DFT results

We ran DFT-r2SCAN on silicon-site titanium (Ti_Si) in RhSi (Pnma) (remark: not checked against measurements) and found that its defect formation energy relative to the lowest-energy Ti site at the Rh-rich limit where a native defect becomes spontaneous is 0.00 eV, its defect formation energy relative to the lowest-energy Ti site at the Si-rich limit where a native defect becomes spontaneous is 2.79 eV and its E_f − E_f,min for Ti sites at mid-range chemical potentials is 0.00 eV.

When ruthenium-site titanium (Ti_Ru) in RuAl (Pm-3m) is calculated with DFT-PBEsol (remark: not checked against measurements), the defect formation energy relative to the lowest-energy Ti site at the Ru-rich limit where a native defect becomes spontaneous is 2.82 eV, the defect formation energy relative to the lowest-energy Ti site at the Al-rich limit where a native defect becomes spontaneous is 0.54 eV and the E_f − E_f,min for Ti sites at mid-range chemical potentials is 1.68 eV.

We ran DFT-PBEsol on silicon-site titanium (Ti_Si) in PtSi (Pnma) (remark: not checked against measurements; the crystal distorts easily, so it may depend on the cell) and found that its defect formation energy relative to the lowest-energy Ti site at the Pt-rich limit where a native defect becomes spontaneous is 0.08 eV, its defect formation energy relative to the lowest-energy Ti site at the Si-rich limit where a native defect becomes spontaneous is 2.01 eV and its E_f − E_f,min for Ti sites at mid-range chemical potentials is 1.04 eV.

When molybdenum-site titanium (Ti_Mo) in MoSi₂ (I4/mmm) is calculated with DFT-r2SCAN (remark: not checked against measurements), the defect formation energy relative to the lowest-energy Ti site at the Mo-rich limit where a native defect becomes spontaneous is 3.18 eV, the defect formation energy relative to the lowest-energy Ti site at the Si-rich limit where a native defect becomes spontaneous is 0.00 eV and the E_f − E_f,min for Ti sites at mid-range chemical potentials is 0.00 eV.

When niobium-site titanium (Ti_Nb) in NbSi₂ (P6₂22) is calculated with DFT-r2SCAN (remark: not checked against measurements), the defect formation energy relative to the lowest-energy Ti site at the Nb-rich limit where a native defect becomes spontaneous is 1.03 eV, the defect formation energy relative to the lowest-energy Ti site at the Si-rich limit where a native defect becomes spontaneous is 0.00 eV and the E_f − E_f,min for Ti sites at mid-range chemical potentials is 0.00 eV.

When aluminum-site titanium (Ti_Al) in RhAl (Pm-3m) is calculated with DFT-r2SCAN (remark: not checked against measurements), the defect formation energy relative to the lowest-energy Ti site at the Rh-rich limit where a native defect becomes spontaneous is 0.00 eV, the defect formation energy relative to the lowest-energy Ti site at the Al-rich limit where a native defect becomes spontaneous is 0.00 eV and the E_f − E_f,min for Ti sites at mid-range chemical potentials is 0.00 eV.

When aluminum-site titanium (Ti_Al) in Al₃Nb (I4/mmm) (Al site (2b) in the TiAl3-type structure) is calculated with RPBE (remark: not checked against measurements), the defect formation energy relative to the lowest-energy Ti site at the Al-rich limit where a native defect becomes spontaneous is 2.92 eV, the defect formation energy relative to the lowest-energy Ti site at the Nb-rich limit where a native defect becomes spontaneous is 0.00 eV and the E_f − E_f,min for Ti sites at mid-range chemical potentials is 1.02 eV.

When aluminum-site titanium (Ti_Al) in Al₃Zr (I4/mmm) (Al on 4c sites, Al3Zr prototype (D0_23)) is calculated with DFT-PBEsol (remark: not checked against measurements; it's magnetic in only some functionals), the defect formation energy relative to the lowest-energy Ti site at the Al-rich limit where a native defect becomes spontaneous is 3.52 eV, the defect formation energy relative to the lowest-energy Ti site at the Zr-rich limit where a native defect becomes spontaneous is 0.75 eV and the E_f − E_f,min for Ti sites at mid-range chemical potentials is 1.79 eV.

When Ti on Ni's site in NiSi (Pnma) is calculated with RPBE (remark: not checked against measurements), the defect formation energy relative to the lowest-energy Ti site at the Ni-rich limit where a native defect becomes spontaneous is 1.75 eV, the defect formation energy relative to the lowest-energy Ti site at the Si-rich limit where a native defect becomes spontaneous is 0.00 eV and the E_f − E_f,min for Ti sites at mid-range chemical potentials is 0.00 eV.

When molybdenum-site titanium (Ti_Mo) in Mo₃Si (Pm-3n) is calculated with RPBE (remark: not checked against measurements), the defect formation energy relative to the lowest-energy Ti site at the Mo-rich limit where a native defect becomes spontaneous is 0.21 eV, the defect formation energy relative to the lowest-energy Ti site at the Si-rich limit where a native defect becomes spontaneous is 0.00 eV and the E_f − E_f,min for Ti sites at mid-range chemical potentials is 0.00 eV.

When titanium in an interstitial position (Tiᵢ) in Ni₂Al₃ (P-3m1) is calculated with RPBE (remark: not checked against measurements), the defect formation energy relative to the lowest-energy Ti site at the Ni-rich limit where a native defect becomes spontaneous is 0.00 eV, the defect formation energy relative to the lowest-energy Ti site at the Al-rich limit where a native defect becomes spontaneous is 0.00 eV and the E_f − E_f,min for Ti sites at mid-range chemical potentials is 0.00 eV.

We ran RPBE on scandium-site titanium (Ti_Sc) in Al₃Sc (Pm-3m) (remark: not checked against measurements) and found that its defect formation energy relative to the lowest-energy Ti site at the Al-rich limit where a native defect becomes spontaneous is 0.00 eV, its defect formation energy relative to the lowest-energy Ti site at the Sc-rich limit where a native defect becomes spontaneous is 0.48 eV and its E_f − E_f,min for Ti sites at mid-range chemical potentials is 0.00 eV.

We ran DFT-r2SCAN on ruthenium-site titanium (Ti_Ru) in Ru₂Al₃ (I4/mmm) (remark: not checked against measurements) and found that its defect formation energy relative to the lowest-energy Ti site at the Ru-rich limit where a native defect becomes spontaneous is 3.64 eV, its defect formation energy relative to the lowest-energy Ti site at the Al-rich limit where a native defect becomes spontaneous is 0.09 eV and its E_f − E_f,min for Ti sites at mid-range chemical potentials is 1.86 eV.

We ran RPBE on silicon-site titanium (Ti_Si) in VSi₂ (P6₂22) (remark: not checked against measurements) and found that its defect formation energy relative to the lowest-energy Ti site at the V-rich limit where a native defect becomes spontaneous is 0.00 eV, its defect formation energy relative to the lowest-energy Ti site at the Si-rich limit where a native defect becomes spontaneous is 4.74 eV and its E_f − E_f,min for Ti sites at mid-range chemical potentials is 2.31 eV.

We ran RPBE on silicon-site titanium (Ti_Si) in NiSi₂ (Fm-3m) (remark: not checked against measurements; the real crystal may never be dilute in its defects) and found that its defect formation energy relative to the lowest-energy Ti site at the Ni-rich limit where a native defect becomes spontaneous is 0.00 eV, its defect formation energy relative to the lowest-energy Ti site at the Si-rich limit where a native defect becomes spontaneous is 0.56 eV and its E_f − E_f,min for Ti sites at mid-range chemical potentials is 0.24 eV.